{"compound": "TaAl2C3", "space_group": "P-3m1", "method": "HSE", "lowest zone-centre optic mode frequency (negative when imaginary) [cm⁻¹]": 23.44}
{"compound": "Zn3MgTe4", "space_group": "P-43m", "system": "under biaxial strain of +1.5% in the (110) plane", "method": "r²SCAN", "lowest zone-centre optic mode frequency (negative when imaginary) [cm⁻¹]": 57.08, "mean high-frequency relative permittivity": 7.061, "long-wavelength index of refraction (isotropic average)": 2.657}
{"compound": "Ir2ZrCa", "space_group": "P4/mmm", "system": "under biaxial strain of -4.5% in the (001) plane", "method": "MACE-MPA-0 (machine-learned potential)", "lowest zone-centre optic mode frequency (negative when imaginary) [cm⁻¹]": 76.70}
{"compound": "Ca3P2O8", "space_group": "C2/m", "method": "r²SCAN", "lowest zone-centre optic mode frequency (negative when imaginary) [cm⁻¹]": -47.20, "mean high-frequency relative permittivity": 3.035, "long-wavelength index of refraction (isotropic average)": 1.742, "lab value": "Ca3P2O8 (phase not stated): refractive index = 1.629 (at 589 nm)"}
{"compound": "Cd3Hg2S3Se2", "space_group": "R3m", "method": "r²SCAN", "lowest zone-centre optic mode frequency (negative when imaginary) [cm⁻¹]": 17.08, "phonon thermal conductivity perpendicular to the c-axis at room temperature [W m-1 K-1]": 1.545}
{"compound": "Ga3AlSb4", "space_group": "Cm", "method": "r²SCAN", "lowest zone-centre optic mode frequency (negative when imaginary) [cm⁻¹]": 42.05}
{"compound": "MoFr2OBr5", "space_group": "I4mm", "system": "in the unit cell of Fr2MoOCl5", "method": "HISS", "lowest zone-centre optic mode frequency (negative when imaginary) [cm⁻¹]": 19.79}
{"compound": "Ag2ZnSiSSe3", "space_group": "Cm", "system": "-2.4% biaxial strain in the (100) plane, other dimensions held", "method": "PET-OMAD-S (machine-learned potential)", "lowest zone-centre optic mode frequency (negative when imaginary) [cm⁻¹]": 33.48}